tetragonal TlMgKF$_{4}$ [I4mm, #107] was studied in RPA@r2SCAN, where its ΔH$_{f}$ equals -3.02 eV/atom. AlGa3GeSb2Te [Cm] was studied in HSE06, where its theoretical density equals 5.048 g/cm^3, its mean nearest-neighbour distance equals 2.540 angstrom, its length of lattice vector a equals 8.578 angstrom, its cell parameter along the b axis equals 8.589 angstrom, its cell parameter along the c axis equals 7.421 angstrom and its β (conventional cell) equals 125.1 degrees. tetragonal WNb$_{2}$HfO$_{10}$ [P4mm, #99] was studied in r²SCAN (remark: doubtful), where its hole effective mass (harmonic mean over directions) equals 0.599 m₀. Within rev-vdW-DF2, cubic SnRu$_{2}$Zr [Fm$\bar{3}$m, #225] is found to have a min. optical phonon freq. at Γ (imag. as negative) of 181.9 cm⁻¹. cubic H [Pa$\bar{3}$, #205] (at 1 GPa) was studied in vdW-DF, where its average volume per atom equals 9.6 Å³ per atom. tetragonal AlZr$_{2}$Hf [I4/mmm, #139] was studied in PBEsol, where its D(E) averaged from about 0.2 eV below to about 0.2 eV above E$_{F}$ equals 0.830 states/eV per atom, its average Fermi velocity equals 3.350 10⁵ m/s, its shear modulus (VRH average) equals 54.87 GPa, its Young's modulus (Voigt–Reuss–Hill average) equals 140.6 GPa, its C11 equals 153.7 GPa and its C12 equals 100.7 GPa. Within PBEsol, trigonal Ag$_{3}$ZrY$_{2}$ [P$\bar{3}$m1, #164] is found to have an average volume per atom of 21.7 Å³ per atom. tetragonal Ti$_{5}$Rh$_{4}$Co [P4/mmm, #123] was studied in r2SCAN+rVV10, where its average volume per atom equals 14.3 Å³ per atom.